DFT results

## Bi-doped polar orthorhombic HfO2 (Pca2₁) with Bi on 12.5% of cation sites and charge-compensating vacancies on 3.12% of O sites, mechanically free, single Hf28Bi4O62 SQS, monodomain, long axis as 1, polarization as 3, sign of P taken from the fluorite reference
r²SCAN+rVV10 results
remark: not checked against measurements
second-order elastic constant C11: 302 GPa
second-order elastic constant C22: 339 GPa
second-order elastic constant C33: 339 GPa
second-order elastic constant C23: 120 GPa
second-order elastic constant C13: 95 GPa
second-order elastic constant C12: 127 GPa

## w-AlN with 12.5% of the cation sites occupied by Mg and 12.5% by Hf (dopants in fully substituted c-axis columns), monodomain state, Al36Mg6Hf6N48 cell at its equilibrium lattice parameters
HSE06 hybrid DFT results
remark: not checked against measurements
second-order elastic constant C11: 339 GPa
second-order elastic constant C12: 145 GPa
second-order elastic constant C13: 117 GPa
second-order elastic constant C33: 285 GPa
second-order elastic constant C44: 111 GPa

## polar orthorhombic (Pca21) HfO2 with Y on 12.5% of the cation sites and compensating vacancies on 3.12% of the O sites, (001) film at 0% biaxial strain, one quasi-random Hf28Y4O62 cell, single domain, axis 1 the long one and 3 along the polarization as counted from fluorite
DFT-LDA results
remark: not checked against measurements
second-order elastic constant C11: 363 GPa
second-order elastic constant C22: 395 GPa
second-order elastic constant C33: 397 GPa
second-order elastic constant C23: 141 GPa
second-order elastic constant C13: 132 GPa
second-order elastic constant C12: 160 GPa

## wurtzite GaN with Sc on 8.33% of the cation sites, (0001) film at +2% biaxial strain, one quasi-random Ga44Sc4N48 cell, single domain
DFT (PBEsol) results
remark: not checked against measurements
second-order elastic constant C11: 291 GPa
second-order elastic constant C12: 105 GPa
second-order elastic constant C13: 94 GPa
second-order elastic constant C33: 295 GPa
second-order elastic constant C44: 89 GPa

## wurtzite GaN with Y on 16.7% of the cation sites, (0001) film at -1% biaxial strain, one quasi-random Ga40Y8N48 cell, single domain
r²SCAN+rVV10 results
remark: not checked against measurements
second-order elastic constant C11: 297 GPa
second-order elastic constant C12: 144 GPa
second-order elastic constant C13: 119 GPa
second-order elastic constant C33: 301 GPa
second-order elastic constant C44: 72 GPa

## polar orthorhombic (Pca21) HfO2 with Ca on 6.25% of the cation sites and compensating vacancies on 3.12% of the O sites, (111) film at -2% biaxial strain, one quasi-random Hf30Ca2O62 cell, single domain, axis 1 the long one and 3 along the polarization as counted from fluorite
DFT (PBEsol) results
remark: not checked against measurements
second-order elastic constant C11: 392 GPa
second-order elastic constant C22: 372 GPa
second-order elastic constant C33: 372 GPa
second-order elastic constant C23: 132 GPa
second-order elastic constant C13: 136 GPa
second-order elastic constant C12: 167 GPa

## Cr-doped polar orthorhombic Hf0.5Zr0.5O2 (Pca2₁) with Cr on 6.25% of cation sites and charge-compensating vacancies on 1.56% of O sites, mechanically free, single Hf15Zr15Cr2O63 SQS, monodomain, long axis as 1, polarization as 3, sign of P taken from the fluorite reference
r²SCAN+rVV10 results
remark: not checked against measurements
second-order elastic constant C11: 358 GPa
second-order elastic constant C22: 389 GPa
second-order elastic constant C33: 370 GPa
second-order elastic constant C23: 128 GPa
second-order elastic constant C13: 108 GPa
second-order elastic constant C12: 145 GPa

## Hf-substituted wurtzite AlN (cation-site fraction 6.25%) with compensating cation vacancies (cation-site fraction 2.08%), (0001) monodomain film, in-plane biaxial strain +3%, a single quasi-random Al44Hf3N48 configuration
r²SCAN+rVV10 results
remark: not checked against measurements
second-order elastic constant C11: 323 GPa
second-order elastic constant C12: 102 GPa
second-order elastic constant C13: 108 GPa
second-order elastic constant C33: 232 GPa
second-order elastic constant C44: 124 GPa

## orthorhombic Pca2₁ HfO2, ε_biax = -3%, (111) film, monodomain, axes: 1 long, 3 along P (P = 0 in fluorite)
r²SCAN+rVV10 results
remark: not checked against measurements
second-order elastic constant C11: 484 GPa
second-order elastic constant C22: 443 GPa
second-order elastic constant C33: 408 GPa
second-order elastic constant C23: 150 GPa
second-order elastic constant C13: 156 GPa
second-order elastic constant C12: 207 GPa

## polar orthorhombic (Pca21) Hf0.5Zr0.5O2 with Mn on 9.38% of the cation sites and compensating vacancies on 4.69% of the O sites, stress-free, one quasi-random Zr15Hf14Mn3O61 cell, single domain, axis 1 the long one and 3 along the polarization as counted from fluorite
r²SCAN+rVV10 results
remark: not checked against measurements
second-order elastic constant C11: 329 GPa
second-order elastic constant C22: 361 GPa
second-order elastic constant C33: 358 GPa
second-order elastic constant C23: 124 GPa
second-order elastic constant C13: 111 GPa
second-order elastic constant C12: 140 GPa

## Zr-substituted wurtzite AlN (cation-site fraction 6.25%) with compensating cation vacancies (cation-site fraction 2.08%), (0001) monodomain film, in-plane biaxial strain -3%, a single quasi-random Al44Zr3N48 configuration
r2SCAN meta-GGA results
remark: not checked against measurements
second-order elastic constant C11: 413 GPa
second-order elastic constant C12: 178 GPa
second-order elastic constant C13: 122 GPa
second-order elastic constant C33: 363 GPa
second-order elastic constant C44: 98 GPa

## Gd-doped polar orthorhombic Hf0.5Zr0.5O2 (Pca2₁) with Gd on 6.25% of cation sites and charge-compensating vacancies on 1.56% of O sites, (111) thin film under -1% epitaxial strain, equal biaxial, one Hf15Zr15Gd2O63 SQS supercell, single-domain, Cartesian 1 along the longest lattice vector of the polar cell, 3 along +P with fluorite as the zero of polarization
DFT-LDA results
remark: not checked against measurements
second-order elastic constant C11: 410 GPa
second-order elastic constant C22: 393 GPa
second-order elastic constant C33: 378 GPa
second-order elastic constant C23: 137 GPa
second-order elastic constant C13: 143 GPa
second-order elastic constant C12: 178 GPa